Calculated properties

Q: What does r²SCAN on HSE06 geometries give for C on O's site next to Sn on Si's site in alpha-quartz SiO2 [P3221] (charge +1, spin 1/2, about C1 symmetry, nucleus: O with 1 Si at 1.61 Å and 1 Sn at 1.97 Å, 2.83 Å from the atom with the most spin) (remark: this charge is never the stable one; in a test radical the isotropic part was over 25% off the all-electron value)?
A: The ¹⁷O hyperfine coupling (A_xx + A_yy + A_zz)/3 is -11.4 MHz and the axial component of the ¹⁷O hyperfine tensor, (A∥ − A_iso)/2 is -0.65 MHz.

Q: What does DD-PBE0 on HSE06 geometries give for a Hf interstitial (Hfᵢ) in m-hafnium oxide (charge +1, spin 1/2, about C1 symmetry, nucleus: O with 4 Hf at 2.12 to 2.23 Å, 4.66 Å from the atom with the most spin)?
A: The ¹⁷O hyperfine coupling (A_xx + A_yy + A_zz)/3 is -5.71 MHz, the axial component of the ¹⁷O hyperfine tensor, (A∥ − A_iso)/2 is -1.91 MHz, the oxygen-17 quadrupole coupling constant (QCC) is -0.57 MHz and the local spin population from Voronoi analysis is 0.015 electrons.

Task: estimate the r²SCAN on HSE06 geometries result for a vacancy on the Al sublattice (V_Al) in theta-alumina [C2/m, No. 12] (charge -2, spin 1/2, on the Al site with 4 O at a mean 1.77 Å, about Cs symmetry, nucleus: O with 2 Al at 1.89 to 1.90 Å, with the most spin) (remark: in a test radical the isotropic part was over 25% off the all-electron value).
Answer: ¹⁷O hyperfine coupling (A_xx + A_yy + A_zz)/3 -102 MHz and axial component of the ¹⁷O hyperfine tensor, (A∥ − A_iso)/2 -129 MHz

Q: What does DFT-HSE06 give for a Fe-on-Zr substitution (Fe_Zr) in monoclinic zirconia [P2₁/c, No. 14] (charge +2, spin 3, about C1 symmetry, nucleus: O with 1 Fe at 1.85 Å and 2 Zr at 2.11 Å, 1.85 Å from the atom with the most spin)?
A: The ¹⁷O hyperfine coupling (A_xx + A_yy + A_zz)/3 is -2.25 MHz, the axial component of the ¹⁷O hyperfine tensor, (A∥ − A_iso)/2 is 3.07 MHz, the oxygen-17 quadrupole coupling constant (QCC) is -5.32 MHz, the electric field gradient asymmetry parameter is 0.11, the local spin population from Voronoi analysis is -0.006 electrons and the s contribution to the site's PAW-sphere spin magnetisation is 0.001 electrons.